KTaO3 (P4/mmm), neutral O vacancy (site 1 of 2), under -1% of biaxial strain in the (001) plane, 30-atom cell | HSE03 (remark: doubtful) | net spin magnetic moment per cell: 0.500 Bohr magnetons | maximum local spin moment: 0.087 Bohr magnetons
Zn5CdO6 (P3m1), P at the O position (site 4 of 6), with 16.7% phosphorus | DFT-PBE (remark: doubtful) | net spin magnetic moment per cell: 0.158 Bohr magnetons | maximum local spin moment: 0.067 Bohr magnetons
Al2GaIn3N6 (P3m1), C at the N position (next to 3 Al and 1 In), 1 of 18 replaced | DFT-PBE (remark: doubtful: the moment doesn't fit the electron count, so bands are partly filled on this k-mesh) | net spin magnetic moment per cell: 0.726 Bohr magnetons | maximum local spin moment: 0.094 Bohr magnetons
Mg3PAs (Pmm2), neutral As vacancy, 30-atom cell | DFT-PBEsol (remark: doubtful) | net spin magnetic moment per cell: 0.331 Bohr magnetons | maximum local spin moment: 0.012 Bohr magnetons
Ga4Te2SeS (P3m1), Cl substituting for S, 1 in 4 | PBE+D3(BJ) (remark: doubtful: the moment doesn't fit the electron count, so bands are partly filled on this k-mesh) | net spin magnetic moment per cell: 0.653 Bohr magnetons | maximum local spin moment: 0.047 Bohr magnetons
Ge5SiN8 (I-4), Al at the Ge position (site 1 of 2), 1 of 10 replaced | DFT-PBE | net spin magnetic moment per cell: 1 Bohr magnetons | maximum local spin moment: 0.089 Bohr magnetons
nickel oxide (NiO) (R-3m), neutral interstitial H atom, 28-atom simulation cell | DFT-PBEsol (remark: doubtful: the moment doesn't fit the electron count, so bands are partly filled on this k-mesh) | net spin magnetic moment per cell: 0.807 Bohr magnetons | maximum local spin moment: 1.250 Bohr magnetons
O3-RhNaO2, neutral vacancy on the Na sublattice, 28-atom simulation cell | DFT-PBE (remark: doubtful: the moment doesn't fit the electron count, so bands are partly filled on this k-mesh) | net spin magnetic moment per cell: 0.828 Bohr magnetons | maximum local spin moment: 0.086 Bohr magnetons
Bi3SbSe3Te3, Br at the Se position (next to 3 Bi) in a sheet, 1 of 6 replaced | r²SCAN+D4 (remark: doubtful) | net spin magnetic moment per cell: 0.333 Bohr magnetons | maximum local spin moment: 0.026 Bohr magnetons
HfZr3O8 (Pmm2), Nb substituting for Zr (site 2 of 2), 1 in 6 | DFT-PBE | net spin magnetic moment per cell: 1 Bohr magnetons | maximum local spin moment: 0.738 Bohr magnetons
HgCd5S5Se (P3m1), neutral vacancy on the Cd sublattice (site 1 of 5), 36-atom simulation cell | DFT-PBEsol (remark: doubtful: the moment doesn't fit the electron count, so bands are partly filled on this k-mesh) | net spin magnetic moment per cell: 0.574 Bohr magnetons | maximum local spin moment: 0.063 Bohr magnetons
Sc4YN5 (C2/m), neutral N vacancy (next to 4 Sc and 2 Y), 50-atom cell | DFT-r2SCAN (remark: doubtful) | net spin magnetic moment per cell: 0.000 Bohr magnetons | maximum local spin moment: 0.000 Bohr magnetons
GaInN2 (Cm), neutral vacancy on the Ga sublattice (site 1 of 3), 36-atom simulation cell | PBE+D3 | net spin magnetic moment per cell: 2.998 Bohr magnetons | maximum local spin moment: 0.761 Bohr magnetons
ZrVS4 (P-6m2), As substituting for S (next to 3 Zr), under +1% of biaxial strain in the (0001) plane, 1 in 16 | DFT-HSE06 | net spin magnetic moment per cell: 5.431 Bohr magnetons | maximum local spin moment: 1.282 Bohr magnetons
VHf2AlO8 (I-4), neutral vanadium on the Hf site (site 1 of 2), 24-atom simulation cell | DFT-PBE | net spin magnetic moment per cell: 0.999 Bohr magnetons | maximum local spin moment: 0.848 Bohr magnetons
SnSi2Ge3 (Cm), vanadium at the Sn position, 1 of 5 replaced | optB88-vdW | net spin magnetic moment per cell: 1 Bohr magnetons | maximum local spin moment: 1.327 Bohr magnetons
anhydrite (calcium sulfate) (Cmcm), Y at the Ca position, with 16.7% yttrium | DFT-PBE | net spin magnetic moment per cell: 0.926 Bohr magnetons | maximum local spin moment: 0.545 Bohr magnetons
tetragonal WO3 (P4/ncc), N substituting for O (next to 1 W), 8.33% N | DFT-r2SCAN | net spin magnetic moment per cell: 1 Bohr magnetons
Sn4S7Te (R3m), In substituting for Sn (next to 6 S), 1 in 8 | DFT-PBEsol (remark: doubtful) | net spin magnetic moment per cell: 0.002 Bohr magnetons | maximum local spin moment: 0.000 Bohr magnetons
W2Se3Te (P3m1), P at the Te position, with 25% phosphorus | r²SCAN+rVV10 (remark: doubtful: the moment doesn't fit the electron count, so bands are partly filled on this k-mesh) | net spin magnetic moment per cell: 0.689 Bohr magnetons | maximum local spin moment: 0.136 Bohr magnetons
Mg3ZnO4 (Pm-3m), Li substituting for Zn, 1 in 8 | PBE+U (remark: doubtful) | net spin magnetic moment per cell: 0.259 Bohr magnetons | maximum local spin moment: 0.021 Bohr magnetons
GaBAs2 (P-4m2), Te substituting for B, 1 in 8 | DFT-PBE (remark: doubtful: the moment doesn't fit the electron count, so bands are partly filled on this k-mesh) | net spin magnetic moment per cell: 0.778 Bohr magnetons | maximum local spin moment: 0.092 Bohr magnetons
In2Ga5P7 (Imm2), neutral In vacancy, 28-atom cell | PBEsol+D3(BJ) (remark: doubtful) | net spin magnetic moment per cell: 0.913 Bohr magnetons
Na4SeSO8 (F222), neutral Na self-interstitial, 28-atom simulation cell | DFT (LDA) | net spin magnetic moment per cell: 1 Bohr magnetons | maximum local spin moment: 0.290 Bohr magnetons